When the gas-phase reaction Al(Me-amd)(C2H5)2 → Al(Me-amd) + CH3CH2CH2CH3 (Me-amd: N,N'-dimethylacetamidinate) is calculated with optB88-vdW//PBE0-D3(BJ) (remark: not checked against measurements), the reaction enthalpy at 298 K is 141.8 kJ/mol.
When the gas-phase reaction Al(CH3)3 + cyclo[OSiH2OSiH2OSiH2OSiH2] → Al(OSiH2OSiH2OSiH2OSiH2CH3)(CH3)2 (second reactant: a molecular model of a siloxane ring of four Si; surface modeled: silica) is calculated with ωB97M-V//ωB97X-D3(BJ) (remark: not checked against measurements; the new group bends back onto the metal, which a surface may not allow), the enthalpy of reaction at 298 K is -123.5 kJ/mol, the ΔG_r at 1 bar and 100 °C is -56.6 kJ/mol, the ΔG_r at 1 bar and 200 °C is -39.2 kJ/mol, the ΔG_r at 1 bar and 300 °C is -22.2 kJ/mol and the ΔG_r at 1 bar and 400 °C is -5.5 kJ/mol.
When the protonolysis reaction AlF3 + HN(CH3)2 → Al(N(CH3)2)F2 + HF in the gas phase is calculated with r²SCAN-D4//ωB97X-D3(BJ), the enthalpy of reaction at 298 K is 80.4 kJ/mol.
We ran r²SCAN-D4//ωB97X-D3(BJ) on the gas-phase abstraction Co(tmeda)Cl2 + SiH3 → Co(tmeda)Cl + SiH3Cl (tmeda: tetramethylethylenediamine) (remark: the same calculation in ωB97M-V missed its lab check on transition metals' reaction enthalpies) and found that its enthalpy of reaction at 298 K is -38.1 kJ/mol.
We ran CCSD(T)//ωB97X-D3(BJ) on the gas-phase silylation WF6 + Si2Cl6 → W(SiCl3)F5 + SiCl3F (remark: not checked against measurements) and found that its enthalpy of reaction at 298 K is 18.6 kJ/mol.
When the gas-phase reaction Lu(OiPr)3 → LuH(OiPr)2 + Me2CO is calculated with CCSD(T)//PBE0-D3(BJ) (remark: not checked against measurements), the reaction enthalpy at 298 K is 221.0 kJ/mol.
We ran CCSD(T)//PBE0-D3(BJ) on the gas-phase reaction SiBr3N(CH3)2 → CH3NCH2 + SiHBr3 (remark: not checked against measurements) and found that its reaction enthalpy at 298 K is 164.6 kJ/mol.
We ran ωB97M(2)//PBE0-D3(BJ) on the gas-phase reaction Ir(hfac)(cod) + H2 → IrH(cod) + Hhfac (cod: 1,5-cyclooctadiene, hfac: hexafluoroacetylacetonato) (remark: not checked against measurements) and found that its reaction enthalpy at 298 K is 223.3 kJ/mol.
When the gas-phase reaction Al(Me-amd)I2 → Al(CH3)I2 + CH3NCNCH3 (Me-amd: N,N'-dimethylacetamidinate) is calculated with optB88-vdW//PBE0-D3(BJ) (remark: not checked against measurements), the reaction enthalpy at 298 K is 258.6 kJ/mol.
We ran r²SCAN-D4//ωB97X-D3(BJ) on the gas-phase conversion of RuCl2(CO)3 to Ru(SiH3)Cl(CO)3 via silylation by SiH4 with release of HCl (remark: not checked against measurements) and found that its enthalpy of reaction at 298 K is -23.2 kJ/mol.
We ran PBE0-D3(BJ) on the gas-phase reaction AlCl2(OMe) → AlHCl2 + HCHO (remark: not checked against measurements) and found that its reaction enthalpy at 298 K is 218.0 kJ/mol and its entropy of reaction, ΔS_rxn (T = 298 K, P = 1 bar) is 144 J/(mol K).
We ran ωB97M-V//PBE0-D3(BJ) on the gas-phase reaction IrF5 + H2 → IrHF4 + HF (remark: not checked against measurements; spin-orbit coupling is treated only roughly; a ground state's spin is unsure) and found that its reaction enthalpy at 298 K is -168.2 kJ/mol, its G(products) − G(reactants) at 298 K and 1 bar is -173 kJ/mol, its G(products) − G(reactants) at 500 K and 1 bar is -176 kJ/mol and its G(products) − G(reactants) at 700 K and 1 bar is -179 kJ/mol.